{"formula": "the reaction Ti(N(CH3)2)4* → Ti(CH3NCH2)(N(CH3)2)3* + H* on Si-terminated C54-TiSi2(111) precovered with 8.8 Cl per nm²", "case": "1.82 nm² cell", "xc": "harmonic transition-state theory on rev-vdW-DF2", "remark": "this method missed its lab check on clean surfaces' barriers; the surface itself rearranges; an adsorbed state may be short-lived; only a state on top of the layer, and a chemisorbed one may have been missed; the layer has a lower arrangement that the search missed; the layer rearranges into a higher form than its reference, and a lower one may exist; may include a further rebuilding of the surface; may be too fast, as any rise to the separated fragments isn't counted", "log10(k_f/s⁻¹) at 200 °C": -7.4, "log10(k_f/s⁻¹) at 300 °C": -4.6, "log10(k_f/s⁻¹) at 400 °C": -2.6}